Simulation summary

## free-standing (001)-cut membrane of rutile-structured TiO$_{2}$ (P42/mnm) comprising 10 cationic layers, 2×2 supercell, 8 HF adsorbed on each surface per 84 Å² cell
r2SCAN on r2SCAN+rVV10 geometries results
remark: not checked against measurements; these methods wrongly put other TiO2 phases below rutile
energy with respect to bulk rutile (P42/mnm) and gas-phase HF at 0 K: -286.8 meV per cation